Compound; Space group; Method; Remark; Formation energy [eV atom⁻¹]
KLiMoSe₄; I-4; DFT-PBEsol; -; -0.59
CoIn₅Lu; P4/mmm; MACE-MPA-0 (machine-learned potential); -; -0.21
Cu₃Ge₂Ni₄; P-3m1; DFT-r2SCAN; -; -0.12
Hf₄HgPd; P4/mmm; DFT-r2SCAN; -; -0.35
CoIrSnTi; I-4m2; DFT-PBEsol; -; -0.48
PtRhSc₂; P4/mmm; r2SCAN-L; -; -1.12
Cd₂GeSe₄; I-42m; vdW-DF-cx; doubtful: it includes the strain energy of another functional's geometry; -0.39
BaSr2MgTe4; Cmmm; DFT-r2SCAN; -; -1.75
Ti2FeB6; R-3m; SCAN; doubtful: it includes the strain energy of another functional's geometry; -0.67
Co₂FeMnNi₆; Pm; DFT-PBEsol; -; 0.03
Ag₂AsS₄Zn; I-42m; r2SCAN+SOC; doubtful: it includes the strain energy of another functional's geometry; -0.26
Al₂MgTe₄; I422; PET-OMAD-S (machine-learned potential); -; -0.40